Computed values

Q: What does ωB97X-D3(BJ) give for gaseous GeCl3(acac) (name: (acetylacetonato)trichlorogermane)?
A: The Hirshfeld charge of the germanium atom is 0.47 e, the lowest net atomic charge on Cl from Hirshfeld population analysis is -0.21 e, the highest Hirshfeld charge on any Cl atom is -0.15 e and the total Hirshfeld charge of the acac fragment is 0.05 e.